| crystal | symmetry | case | theory | remark | initial-state O 1s core-level shift ΔEB with respect to the perfect crystal for the atom at 2.4 Å from the defect centre [eV] | initial-state O 1s core-level shift ΔEB with respect to the perfect crystal for the atom at 2.5 Å from the defect centre [eV] | mean initial-state O 1s binding energy shift of 2 atoms at 2.8 Å from the defect centre, relative to the pristine crystal [eV] | initial-state O 1s core-level shift ΔEB with respect to the perfect crystal for the atom at 2.9 Å from the defect centre [eV] | initial-state O 1s core-level shift ΔEB with respect to the perfect crystal for the atom at 3.1 Å from the defect centre [eV] | initial-state O 1s core-level shift ΔEB with respect to the perfect crystal for the atom at 3.5 Å from the defect centre [eV] |
|---|---|---|---|---|---|---|---|---|---|---|
| monoclinic InGaZnO₄ | P2/m, No. 10 | oxygen–indium divacancy, Ga and Zn arranged in rows, -1 charge state, on the O site bonded to 1 Zn at 1.98 Å and 3 In at 2.15–2.17 Å and the In site bonded to 6 O at 2.15–2.21 Å | DFT (r2SCAN) | such values missed their lab check | -0.88 | -0.85 | -1.25 | -0.11 | 0.36 | -1.54 |